face-centered cubic Al(111) on a cubic YB$_6$(111) substrate, lattice match 2 / r2SCAN+rVV10 / interface separation energy 1.89 J/m^2 / d$_{min}$ (film–substrate) 2.30 angstrom / Φ(Al) − Φ(YB$_6$) -0.0633 eV
hexagonal MgTe(11$\bar{2}$0) on an orthorhombic Sb$_2$S$_3$(101) substrate / r2SCAN+rVV10 / interface separation energy 0.267 J/m^2 / d$_{min}$ (film–substrate) 2.53 angstrom / interface dipole 0.0599 eV
face-centered cubic Al(100) on an orthorhombic Ir$_3$Si$_4$(100) substrate / r2SCAN+rVV10 / interface separation energy 2.80 J/m^2 / d$_{min}$ (film–substrate) 2.41 angstrom / Φ(Al) − Φ(Ir$_3$Si$_4$) -0.453 eV
cubic ZnS(110) on a cubic HgF$_2$(110) substrate / r2SCAN+rVV10 / interface separation energy 1.47 J/m^2 / d$_{min}$ (film–substrate) 1.96 angstrom / interface dipole 0.590 eV
cubic MnO(100) on a cubic CuI(110) substrate, lattice match 2 / r2SCAN+rVV10 / interface separation energy 0.299 J/m^2 / d$_{min}$ (film–substrate) 3.22 angstrom / interface dipole 0.237 eV
cubic Rb$_2$Se(111) on an α-CaF$_2$(111) substrate / r2SCAN+rVV10 / interface separation energy 0.191 J/m^2 / d$_{min}$ (film–substrate) 2.74 angstrom / interface dipole -0.593 eV
hexagonal ZnO(10$\bar{1}$0) on a trigonal CaMg$_2$N$_2$(10$\bar{1}$1) substrate / r2SCAN+rVV10 / interface separation energy 1.42 J/m^2 / d$_{min}$ (film–substrate) 1.99 angstrom / interface dipole 1.56 eV
Na(110) on anti-rutile-type Ti$_2$N(101) / r2SCAN+rVV10 / work of interfacial separation per unit area 1.11 J/m^2 / interfacial work of adhesion (bounded above by 2γ of the metal) 0.526 J/m^2 / contact angle 0 ° / interface spacing 2.26 angstrom
P63/mmc Ta2AlC(0001) on Pm-3m Sc3InN(111) / r2SCAN+rVV10 / interface separation energy 4.58 J/m^2 / d$_{min}$ (film–substrate) 2.24 angstrom / Φ(Ta$_2$AlC) − Φ(Sc$_3$InN) 0.521 eV
K(110) on ZrO$_2$(101) (tetragonal zirconia type) / r2SCAN+rVV10 (remark: this method failed a lab check: a work of adhesion's change between two substrates) / work of interfacial separation per unit area 0.380 J/m^2 / interfacial work of adhesion (bounded above by 2γ of the metal) 0.265 J/m^2 / contact angle 0 °
orthorhombic LaLuO$_3$(001) on a rhombohedral Cs$_2$O(10$\bar{1}$4) substrate / r2SCAN+rVV10 / interface separation energy 0.771 J/m^2 / d$_{min}$ (film–substrate) 2.18 angstrom / interface dipole 2.60 eV
tetragonal Pd$_4$S(110) on a B1 LiF(100) substrate / r2SCAN+rVV10 (remark: this method failed a lab check: work of separation) / interface separation energy 0.637 J/m^2